α-CF4 in C2/c, at a pressure of 0.5 GPa
functional: HSE06+D3
calculated band gap Eg: 11.99 eV

IrNi6Cu in P4/mmm
functional: DFT-PBEsol
average volume per atom: 11.0 Å3/atom

InSe in I4/mmm, biaxially strained by +1% in the (001) plane, cell otherwise fixed
functional: PET-OMat-S (machine-learned potential)
E_strain: 1.754 meV/atom
mean in-plane stress (negative in compression): 1.060 GPa

La5Ga3 in P6_3/mcm
functional: DFT-r2SCAN
ΔHf: -0.51 eV/atom

TiGeO4 in I4_1/amd, cell parameters taken from ZrGeO4
functional: DD-r2SCANH
calculated band gap Eg: 4.01 eV

Nb2Ni2Zn3 in C2/m, under uniaxial strain of +1% in the [010] direction
functional: DFT-r2SCAN
density of states N(E) averaged over approximately EF ± 0.2 eV: 0.621 states/eV per atom
E_strain: 0.525 meV/atom
stress along the uniaxial loading direction (positive for tension): 1.332 GPa

Mg2Ge2P3As in Pm, P1 order with 58% unlike pairs
functional: SOGGA
remark: doubtful: it includes the strain energy of another functional's geometry
ΔHf: -0.15 eV/atom

Sc2Y2GaSb5 in R-3m
functional: PET-OMAD-S (machine-learned potential)
average volume per atom: 26.1 Å3/atom

Fe2Ir4Pt3 in C2/m, cell parameters taken from Fe2Ir4Ni3
functional: DFT-PBEsol
total magnetic moment per atom: 0.48 Bohr magnetons per atom

ordered In0.25Ga0.75P in P3m1
functional: r2SCAN+rVV10
directional harmonic mean hole mass ⟨1/mh*⟩⁻¹: 0.302 m_0

Ta3ReS6Se2 in Imm2
functional: HSE06+D3(BJ)
remark: doubtful: it includes the strain energy of another functional's geometry
ΔHf: -1.08 eV/atom

Ag3Rh3Cu6Al4 in Cm
functional: MACE-MPA-0 (machine-learned potential)
average volume per atom: 14.1 Å3/atom